First-principles data

| compound | space group | functional | average volume per atom [Å³/atom] |
|---|---|---|---|
| Pd₅Sr₂Si₄ | Cmce | r2SCAN | 18.9 |
| PdCu₃K₄F₁₂ | Im3̄m | r2SCAN | 13.5 |